Calculated properties

DFT-PBEsol gives Sc2Cu2S5 (P42/m) (remark: without LO-TO splitting) a highest zone-center phonon frequency of 348 cm⁻¹.
CHGNet 0.3.0+D3(BJ) (machine-learned potential) gives C4H11NO2 (P21/c) (at 3 GPa) (remark: without LO-TO splitting) a highest zone-center phonon frequency of 3392 cm⁻¹.
PET-OMat-S (machine-learned potential) gives tetragonal YRuIn5 (P4/mmm, No. 123) (remark: without LO-TO splitting) a highest zone-center phonon frequency of 192 cm⁻¹.
DFT-PBEsol predicts that Ca5Ag4Al (P4/mmm) (remark: without LO-TO splitting) has a highest zone-center phonon frequency of 219 cm⁻¹.
PET-OMat-S (machine-learned potential) predicts that tetragonal Sr2Pd4As3Sb (P-4m2, No. 115) (remark: without LO-TO splitting) has a highest zone-center phonon frequency of 197 cm⁻¹.
DFT-HSE06 gives tetragonal Mo3Au2 (I4/mmm, No. 139) (remark: without LO-TO splitting) a highest zone-center phonon frequency of 286 cm⁻¹.
MACE-MPA-0 (machine-learned potential) predicts that orthorhombic Sr2PbSb2 (Cmc21, No. 36) (remark: without LO-TO splitting) has a highest zone-center phonon frequency of 127 cm⁻¹.
DFT-PBEsol gives tetragonal Ni2CoCuIn8 (P422, No. 89) (remark: without LO-TO splitting) a highest zone-center phonon frequency of 206 cm⁻¹.